First-principles data

Formula; System; Theory; Remark; Result
m-ZrO₂; nearest-neighbor N(O)–V(O) pair, charge 0, spin 1/2, on the O site with 4 Zr at a mean 2.21 Å and the O site with 3 Zr at a mean 2.09 Å, about C1 symmetry, nucleus: Zr with 6 O at 2.04 to 2.27 Å, with the most spin; r2SCAN on HSE06 geometries; -; atomic spin population (Voronoi partitioning) 0.295 electrons
a-Al₂O₃ with an OH site density of 7.2 sites/nm²; "reaction [CH3O3S]* + Mo(CO)6 → [CH3O3S]Mo(CO)5* + CO at a full inhibitor layer of methanesulfonic acid (bound by MeSO3H + OH* → CH3SO3* + H2O; 3.6 per nm²), at a gas pressure of 10 Pa, in a 1.11 nm² simulation cell"; transition-state theory on r2SCAN+rVV10; "not checked against measurements; one patch of a glass that a learned potential made; the slab has a lower form; with estimated vibrations"; "Arrhenius activation energy for reaction from the adsorbed state (250 °C) 1.43 eV; log₁₀ of the Arrhenius prefactor for the surface reaction starting from the adsorbed state, in s⁻¹, at 250 °C 13.5; log10 k_fwd (k_fwd in s⁻¹, adsorbed reactant) at 250 °C -0.2; base-10 logarithm of the reverse rate coefficient in s⁻¹ at 250 °C 8.0; Arrhenius activation energy of the gaseous product's desorption step, 250 °C 0.16 eV; log10 of the prefactor of desorption of the gaseous product in s⁻¹ at 250 °C 14.5"